compound  symmetry  method  remark  result
Na3AgCl3Br  Pm-3m  AM05  -  maximum phonon frequency at Γ (simulation cell) 191.3 cm-1; Na4Cl3Br–Ag4Cl3Br mixing energy (Pm-3m endmembers as reference) 15.91 meV/atom
Cu2SO  Fmmm  DFT (r2SCAN)  doubtful  maximum phonon frequency at Γ (simulation cell) 451.8 cm-1
GaIn2Sc3  P4/mmm  PET-MAD-S 1.6 (machine-learned potential)  -  maximum phonon frequency at Γ (simulation cell) 242.5 cm-1
PbAgBr2Cl  Pm  hybrid DFT (HSE06)  -  maximum phonon frequency at Γ (simulation cell) 169.9 cm-1; AgPbBr3–AgPbCl3 mixing energy (Pm endmembers as reference) 1.895 meV/atom
SnCd2GeAs4  I-4  DFT (PBEsol)  -  maximum phonon frequency at Γ (simulation cell) 249.4 cm-1; CdSnAs2–CdGeAs2 mixing energy (I-42d endmembers as reference) 2.949 meV/atom
Mo2Au  Fmmm  EAM (force field)  doubtful: it relaxed to a cell whose proportions differ from the given one's by over 8%  maximum phonon frequency at Γ (simulation cell) 243.8 cm-1
La4SnPb3O4  I4mm  MACE-MPA-0 (machine-learned potential)  -  maximum phonon frequency at Γ (simulation cell) 454.7 cm-1; LaSnO–LaPbO mixing energy (P4/nmm endmembers as reference) 2.043 meV/atom
ScLu3La4O12  P-1  hybrid DFT (HSE06)  -  maximum phonon frequency at Γ (simulation cell) 646.6 cm-1; LaLuO3–LaScO3 mixing energy (Pnma endmembers as reference) 6.697 meV/atom